Relaxed structures from a DFT study of these cases, among others:
- the reaction 1/2 F2(g) → F(surface) on a rearranged form of bare C54-TiSi2(001), after adsorbing 0.6 F per nm²
- the reaction F(g) → F(surface) on a rearranged form of bare C54-TiSi2(001), after adsorbing 0.6 F per nm²
- the reaction HF(g) → F(surface) + 1/2 H2(g) on a rearranged form of bare C54-TiSi2(001), after adsorbing 0.6 F per nm²
- the removal of one surface atom as Ti(g) on a rearranged form of bare C54-TiSi2(001), after adsorbing 0.6 F per nm²
- the reaction 1/2 F2(g) → F(surface) on a rearranged form of bare C54-TiSi2(001), after adsorbing 3.8 F per nm²
- the reaction F(g) → F(surface) on a rearranged form of bare C54-TiSi2(001), after adsorbing 3.8 F per nm²
- the reaction HF(g) → F(surface) + 1/2 H2(g) on a rearranged form of bare C54-TiSi2(001), after adsorbing 3.8 F per nm²
- the removal of one surface atom as TiF(g) on a rearranged form of bare C54-TiSi2(001), after adsorbing 3.8 F per nm²

They can include metastable forms and reference structures, such as a clean host or a free molecule. Learned potentials proposed many of the starting structures, and made any amorphous part.

The surface at one coverage (F36Si64Ti32), relaxed in r2SCAN+rVV10 with the first 48 atoms held:
132
Lattice="12.5473 0 0 -1.763 12.492 0 0 0 26" pbc="T T F"
Si 4.962 0.254 2
Ti 2.242 0.781 2
Si 12.07 1.307 2
Si 9.447 1.816 2
Ti 6.727 2.342 2
Si 4.008 2.869 2
Si 1.384 3.377 2
Ti 11.212 3.904 2
Si 8.493 4.43 2
Si 5.869 4.939 2
Ti 3.15 5.465 2
Si 0.43 5.992 2
Si 10.354 6.5 2
Ti 7.634 7.027 2
Si 4.915 7.553 2
Si 2.292 8.062 2
Ti -0.428 8.588 2
Si 9.4 9.115 2
Si 6.776 9.623 2
Ti 4.057 10.15 2
Si 1.338 10.676 2
Si -1.286 11.184 2
Ti 8.542 11.711 2
Si 5.822 12.238 2
Ti 0 0 4.127
Si 9.828 0.527 4.127
Si 7.204 1.035 4.127
Ti 4.485 1.562 4.127
Si 1.765 2.088 4.127
Si 11.689 2.596 4.127
Ti 8.97 3.123 4.127
Si 6.25 3.65 4.127
Si 3.627 4.158 4.127
Ti 0.907 4.684 4.127
Si 10.735 5.211 4.127
Si 8.112 5.719 4.127
Ti 5.392 6.246 4.127
Si 2.673 6.773 4.127
Si 0.049 7.281 4.127
Ti 9.877 7.808 4.127
Si 7.158 8.334 4.127
Si 4.534 8.842 4.127
Ti 1.815 9.369 4.127
Si -0.905 9.896 4.127
Si 9.019 10.404 4.127
Ti 6.299 10.931 4.127
Si 3.58 11.457 4.127
Si 0.956 11.965 4.127
Ti 7.152 4.716 6.243
Si 6.313 7.293 6.248
Si 0.849 8.331 6.243
Si 2.741 10.458 6.244
Si 3.597 0.466 6.286
Si 0.951 1.075 6.269
Ti 10.703 1.619 6.272
Si 8.029 2.045 6.257
Si 5.472 2.607 6.288
Si 0.028 3.582 6.268
Si 9.937 4.192 6.26
Si 4.465 5.224 6.252
Si 1.879 5.716 6.261
Si 8.972 6.677 6.295
Ti 3.538 7.875 6.32
Si 10.825 8.824 6.277
Si 5.396 9.816 6.268
Ti -0.037 10.99 6.287
Si 9.832 11.435 6.268
Si 7.264 11.944 6.257
Ti 2.769 3.067 6.396
Ti -0.816 6.181 6.393
Ti 8.144 9.297 6.397
Ti 4.579 12.43 6.391
Ti 8.752 0.819 8.338
Si 4.655 1.478 8.314
F 10.766 1.562 8.337
Ti 5.255 4.136 8.338
F 7.44 4.479 8.293
Si 1.067 4.587 8.315
Ti 1.546 7.145 8.298
Si 9.971 7.64 8.317
Ti 3.952 9.954 8.339
Ti 10.458 10.191 8.35
Si 6.406 10.779 8.311
Ti 2.209 0.638 8.391
Ti 11.196 3.665 8.379
Ti 7.432 6.669 8.372
F 3.45 7.949 8.439
F -0.035 10.976 8.365
Si 2.984 3.113 9.026
F 5.617 6.027 9.023
Si -0.711 6.095 9.01
Si 8.128 9.078 9.03
Si 4.69 12.356 9.009
F 0.759 8.794 9.408
F 2.221 10.548 9.412
F 0.476 1.125 9.491
F 8.058 2.423 9.518
F 9.536 4.175 9.539
F 9.796 11.862 9.482
Si 7.988 3.972 10.211
Si 0.717 10.312 10.175
F 9.877 0.704 10.334
Si 11.528 0.879 10.267
F 6.328 3.809 10.268
F 7.883 5.636 10.304
F -0.928 10.113 10.329
F 11.423 2.537 10.365
F 0.635 11.967 10.353
F 2.464 7.121 10.677
F 4.099 9.051 10.676
Si 2.837 3.111 11.328
Si -0.779 6.176 11.314
Si 8.133 9.245 11.332
Si 4.599 12.41 11.312
F 4.846 6.761 11.531
Si 3.667 7.758 11.491
F 1.243 9.862 11.586
F 11.998 0.472 11.697
F 8.388 3.613 11.68
F 6.688 1.327 11.927
F 3.956 2.152 11.892
F 1.458 2.6 11.888
F 3.11 4.54 11.946
F 0.37 5.244 11.868
F 10.417 5.659 11.928
F -0.495 7.618 11.884
F 9.227 8.261 11.896
F 8.469 10.682 11.879
F 5.68 11.398 11.864
F 3.209 11.93 11.881
F 6.753 8.802 11.963
F 3.198 8.16 12.906

The surface at one coverage (F36Si64Ti32, net moment 0.1 μB), relaxed in r2SCAN+rVV10 with the first 48 atoms held:
132
Lattice="12.5473 0 0 -1.763 12.492 0 0 0 26" pbc="T T F"
Si 4.962 0.254 2
Ti 2.242 0.781 2
Si 12.07 1.307 2
Si 9.447 1.816 2
Ti 6.727 2.342 2
Si 4.008 2.869 2
Si 1.384 3.377 2
Ti 11.212 3.904 2
Si 8.493 4.43 2
Si 5.869 4.939 2
Ti 3.15 5.465 2
Si 0.43 5.992 2
Si 10.354 6.5 2
Ti 7.634 7.027 2
Si 4.915 7.553 2
Si 2.292 8.062 2
Ti -0.428 8.588 2
Si 9.4 9.115 2
Si 6.776 9.623 2
Ti 4.057 10.15 2
Si 1.338 10.676 2
Si -1.286 11.184 2
Ti 8.542 11.711 2
Si 5.822 12.238 2
Ti 0 0 4.127
Si 9.828 0.527 4.127
Si 7.204 1.035 4.127
Ti 4.485 1.562 4.127
Si 1.765 2.088 4.127
Si 11.689 2.596 4.127
Ti 8.97 3.123 4.127
Si 6.25 3.65 4.127
Si 3.627 4.158 4.127
Ti 0.907 4.684 4.127
Si 10.735 5.211 4.127
Si 8.112 5.719 4.127
Ti 5.392 6.246 4.127
Si 2.673 6.773 4.127
Si 0.049 7.281 4.127
Ti 9.877 7.808 4.127
Si 7.158 8.334 4.127
Si 4.534 8.842 4.127
Ti 1.815 9.369 4.127
Si -0.905 9.896 4.127
Si 9.019 10.404 4.127
Ti 6.299 10.931 4.127
Si 3.58 11.457 4.127
Si 0.956 11.965 4.127
Ti 7.153 4.715 6.243
Si 6.314 7.293 6.249
Si 0.849 8.332 6.243
Si 2.74 10.458 6.244
Si 3.596 0.467 6.286
Si 0.951 1.075 6.268
Ti 10.703 1.618 6.272
Si 8.029 2.045 6.257
Si 5.472 2.608 6.287
Si 0.028 3.582 6.269
Si 9.936 4.193 6.26
Si 4.465 5.225 6.252
Si 1.879 5.717 6.261
Si 8.971 6.676 6.296
Ti 3.538 7.875 6.319
Si 10.825 8.825 6.277
Si 5.396 9.815 6.269
Ti -0.036 10.989 6.287
Si 9.832 11.434 6.267
Si 7.263 11.944 6.257
Ti 2.769 3.067 6.395
Ti -0.816 6.181 6.392
Ti 8.145 9.298 6.396
Ti 4.578 12.43 6.391
Ti 8.751 0.819 8.34
Si 4.652 1.479 8.313
F 10.766 1.562 8.338
Ti 5.253 4.136 8.339
F 7.439 4.48 8.294
Si 1.065 4.588 8.315
Ti 1.546 7.146 8.3
Si 9.966 7.64 8.316
Ti 3.948 9.956 8.34
Si 6.404 10.781 8.312
Ti 2.206 0.637 8.394
Ti 11.195 3.666 8.381
Ti 7.428 6.669 8.377
F 3.45 7.951 8.44
Ti 10.457 10.191 8.35
F -0.035 10.974 8.365
Si 2.981 3.114 9.026
F 5.613 6.025 9.028
Si -0.714 6.097 9.008
Si 8.126 9.08 9.03
Si 4.688 12.357 9.009
F 0.758 8.795 9.41
F 2.218 10.551 9.414
F 0.474 1.127 9.492
F 8.057 2.424 9.519
F 9.534 4.176 9.541
F 9.793 11.863 9.483
Si 7.986 3.972 10.213
Si 0.714 10.312 10.177
F 9.874 0.706 10.334
Si 11.526 0.88 10.267
F 6.326 3.807 10.27
F 7.879 5.635 10.308
F -0.93 10.113 10.329
F 11.42 2.538 10.366
F 0.629 11.967 10.355
F 2.455 7.111 10.67
F 4.084 9.046 10.689
Si 2.832 3.112 11.329
Si -0.785 6.174 11.312
Si 8.133 9.255 11.331
Si 4.588 12.408 11.312
F 4.834 6.755 11.536
Si 3.651 7.748 11.494
F 1.24 9.863 11.588
F 11.995 0.473 11.697
F 8.388 3.611 11.681
F 6.69 1.32 11.929
F 3.961 2.17 11.897
F 1.458 2.584 11.884
F 3.083 4.546 11.944
F 0.347 5.221 11.866
F 10.4 5.681 11.92
F -0.477 7.61 11.884
F 9.247 8.295 11.899
F 8.444 10.701 11.869
F 5.653 11.381 11.868
F 3.189 11.944 11.871
F 6.762 8.79 11.966
F 3.172 8.138 12.909

The surface at one coverage (F48Si64Ti32, net moment 0.9 μB), relaxed in r2SCAN+rVV10 with the first 48 atoms held:
144
Lattice="12.5473 0 0 -1.763 12.492 0 0 0 26" pbc="T T F"
Si 4.962 0.254 2
Ti 2.242 0.781 2
Si 12.07 1.307 2
Si 9.447 1.816 2
Ti 6.727 2.342 2
Si 4.008 2.869 2
Si 1.384 3.377 2
Ti 11.212 3.904 2
Si 8.493 4.43 2
Si 5.869 4.939 2
Ti 3.15 5.465 2
Si 0.43 5.992 2
Si 10.354 6.5 2
Ti 7.634 7.027 2
Si 4.915 7.553 2
Si 2.292 8.062 2
Ti -0.428 8.588 2
Si 9.4 9.115 2
Si 6.776 9.623 2
Ti 4.057 10.15 2
Si 1.338 10.676 2
Si -1.286 11.184 2
Ti 8.542 11.711 2
Si 5.822 12.238 2
Ti 0 0 4.127
Si 9.828 0.527 4.127
Si 7.204 1.035 4.127
Ti 4.485 1.562 4.127
Si 1.765 2.088 4.127
Si 11.689 2.596 4.127
Ti 8.97 3.123 4.127
Si 6.25 3.65 4.127
Si 3.627 4.158 4.127
Ti 0.907 4.684 4.127
Si 10.735 5.211 4.127
Si 8.112 5.719 4.127
Ti 5.392 6.246 4.127
Si 2.673 6.773 4.127
Si 0.049 7.281 4.127
Ti 9.877 7.808 4.127
Si 7.158 8.334 4.127
Si 4.534 8.842 4.127
Ti 1.815 9.369 4.127
Si -0.905 9.896 4.127
Si 9.019 10.404 4.127
Ti 6.299 10.931 4.127
Si 3.58 11.457 4.127
Si 0.956 11.965 4.127
Si 3.583 0.478 6.21
Si 8.004 2.035 6.202
Si 0.037 3.553 6.171
Si 9.856 4.127 6.247
Si 4.426 5.183 6.221
Si 8.986 6.698 6.172
Si 0.839 8.311 6.227
Si 5.396 9.825 6.186
Si 9.826 11.399 6.21
Si 0.897 0.986 6.253
Si 5.468 2.649 6.331
Ti 2.675 3.125 6.334
Si 1.873 5.776 6.323
Si 6.221 7.239 6.28
Si 10.83 8.916 6.308
Si 2.658 10.392 6.27
Si 7.266 12.03 6.29
Ti 6.249 0.005 6.371
Ti 10.791 1.54 6.387
Ti 7.215 4.663 6.393
Ti 11.629 6.253 6.359
Ti 3.606 7.794 6.418
Ti 8.048 9.373 6.376
Ti 0.037 10.921 6.4
Si 2.707 1.388 8.222
Si 11.618 4.387 8.153
Si 7.956 7.497 8.161
Si 4.388 10.664 8.185
F 11.088 1.25 8.321
F 7.561 4.389 8.336
Si 1.499 4.51 8.296
Si 10.353 7.776 8.315
Si 6.784 10.908 8.311
Si 5.095 1.52 8.407
Ti 0.309 2.155 8.362
Ti 9.312 5.343 8.363
F 3.86 7.618 8.384
Ti 5.67 8.486 8.414
F 0.278 10.786 8.37
Ti 2.086 11.621 8.382
F 8.748 1.528 9.415
F 5.263 4.623 9.511
F 10.193 10.712 9.77
Si 8.682 0.051 9.975
Si 5.664 3.172 9.998
F 1.108 7.165 10.073
Si 10.729 9.258 10.091
Si 1.858 5.787 10.191
F 0.075 1.636 10.353
F 9.208 5.096 10.38
F 5.587 8.196 10.418
F 2.013 10.887 10.438
F 7.066 3.202 10.704
F -0.378 9.382 10.706
F 3.27 6.023 10.836
F 7.388 0.022 10.878
F 10.898 3.598 11.047
F -0.227 12.356 11.032
F 8.141 12.463 11.041
F 2.257 2.177 11.174
F 11.033 6.259 11.315
F 7.023 9.837 11.262
F 4.703 3.127 11.356
F 1.062 4.996 11.392
F 7.461 7.126 11.359
F 9.812 8.813 11.362
Si 0.953 1.19 11.728
Si 10.299 4.904 11.697
F 4.366 0.583 11.816
Si 6.634 8.395 11.818
F 2.363 8.804 11.798
Si 2.471 10.354 11.878
F 3.965 10.723 12.088
F 12.208 0.38 12.42
F 0.344 2.62 12.503
Ti 3.668 1.994 12.744
F 9.139 4.806 12.736
F 5.409 8.219 12.782
F 10.053 1.855 12.927
F 9.086 10.803 12.915
F 11.496 4.727 13.044
F 1.533 10.884 12.989
F 1.943 0.968 13.136
F 7.719 8.635 13.144
Ti 10.296 0.149 13.272
F 2.543 3.666 13.282
Ti 0.803 4.344 13.493
F -1.217 9.589 13.493
F 6.882 12.139 13.509
F 9.937 7.319 13.644
Ti 9.672 9.054 13.634
F 1.245 5.99 13.848
F 4.559 2.13 14.237
F 10.938 0.2 14.882
F 0.482 3.703 15.067
F 9.289 9.414 15.286

The surface at one coverage (F48Si64Ti32), relaxed in r2SCAN+rVV10 with the first 48 atoms held:
144
Lattice="12.5473 0 0 -1.763 12.492 0 0 0 26" pbc="T T F"
Si 4.962 0.254 2
Ti 2.242 0.781 2
Si 12.07 1.307 2
Si 9.447 1.816 2
Ti 6.727 2.342 2
Si 4.008 2.869 2
Si 1.384 3.377 2
Ti 11.212 3.904 2
Si 8.493 4.43 2
Si 5.869 4.939 2
Ti 3.15 5.465 2
Si 0.43 5.992 2
Si 10.354 6.5 2
Ti 7.634 7.027 2
Si 4.915 7.553 2
Si 2.292 8.062 2
Ti -0.428 8.588 2
Si 9.4 9.115 2
Si 6.776 9.623 2
Ti 4.057 10.15 2
Si 1.338 10.676 2
Si -1.286 11.184 2
Ti 8.542 11.711 2
Si 5.822 12.238 2
Ti 0 0 4.127
Si 9.828 0.527 4.127
Si 7.204 1.035 4.127
Ti 4.485 1.562 4.127
Si 1.765 2.088 4.127
Si 11.689 2.596 4.127
Ti 8.97 3.123 4.127
Si 6.25 3.65 4.127
Si 3.627 4.158 4.127
Ti 0.907 4.684 4.127
Si 10.735 5.211 4.127
Si 8.112 5.719 4.127
Ti 5.392 6.246 4.127
Si 2.673 6.773 4.127
Si 0.049 7.281 4.127
Ti 9.877 7.808 4.127
Si 7.158 8.334 4.127
Si 4.534 8.842 4.127
Ti 1.815 9.369 4.127
Si -0.905 9.896 4.127
Si 9.019 10.404 4.127
Ti 6.299 10.931 4.127
Si 3.58 11.457 4.127
Si 0.956 11.965 4.127
Si 8.005 2.051 6.213
Si 4.425 5.224 6.179
Si 5.401 9.806 6.25
Si 2.703 10.484 6.152
Si 3.628 0.537 6.262
Si 1.019 1.081 6.266
Ti 10.751 1.596 6.312
Si -0.025 3.52 6.263
Si 9.881 4.133 6.318
Ti 7.127 4.713 6.265
Si 1.863 5.77 6.262
Si 8.975 6.646 6.251
Si 6.309 7.274 6.254
Si 0.858 8.305 6.328
Si 10.861 8.85 6.259
Ti -0.046 10.99 6.297
Si 9.764 11.467 6.265
Si 7.231 12.045 6.27
Si 5.475 2.616 6.391
Ti 2.687 3.124 6.354
Ti -0.845 6.17 6.412
Ti 3.519 7.923 6.369
Ti 4.572 12.409 6.371
Ti 8.097 9.269 6.452
Si 1.024 4.506 8.218
Si 10.106 7.625 8.219
Si 6.771 10.613 8.175
F 7.001 4.462 8.287
Ti 3.803 10.315 8.321
F -0.227 11.038 8.303
Ti 2.514 0.365 8.434
Ti 11.183 3.589 8.414
Ti 7.571 6.546 8.35
Ti 10.461 10.216 8.354
F 4.577 12.123 8.385
F 10.903 1.467 8.452
Si 4.793 1.712 8.475
Ti 4.92 4.611 8.453
Ti 1.739 7.017 8.46
F 3.37 8.35 8.52
F 2.185 11.246 8.819
F 3.432 5.832 8.911
Si 2.896 2.925 9.003
Si -0.607 6.025 9.075
Si 8.354 8.841 9.104
F 5.591 9.765 9.133
F 5.817 6.364 9.185
F 0.613 0.865 9.281
F 7.019 11.667 9.356
F 9.619 11.831 9.477
F 5.936 1.736 9.627
F 0.767 8.915 9.733
F 9.33 3.628 9.768
Si 11.662 0.885 10.077
F 8.341 5.667 10.108
F 11.816 2.561 10.243
F -1.233 9.944 10.234
F 10.054 0.994 10.659
F 6.652 4.127 10.741
F 2.354 7.147 10.698
F 4.062 10.914 10.675
F 0.447 11.561 10.676
Si 8.231 4.165 10.882
Si 0.366 9.967 10.957
Si 2.638 3.16 11.289
Si 11.611 6.17 11.37
Si 7.898 9.008 11.393
F 7.463 0.108 11.502
F 12.228 0.445 11.488
F 8.201 2.549 11.469
F 4.395 5.808 11.515
F 4.423 8.336 11.53
F 1.887 9.877 11.539
F 1.932 4.536 11.663
F 10.314 7.017 11.677
F 6.68 9.991 11.664
Si 3.53 7.08 11.76
F 4.952 0.452 11.907
F 1.778 2.024 11.949
Si 4.324 11.867 11.909
F 4.036 3.143 12.012
F 11.432 4.726 11.973
F 7.429 7.617 11.971
F 8.771 4.713 12.246
F 0.237 6.838 12.177
F 9.113 9.518 12.238
F -0.313 9.503 12.302
Ti 9.186 1.133 12.54
F 8.064 12.049 12.867
F 10.385 2.228 13.126
F 2.922 7.046 13.181
F 7.942 1.207 13.782
Si 4.506 10.892 14.021
F 3.771 9.511 14.083
F 6.003 10.68 14.428
F 3.827 11.875 15.035
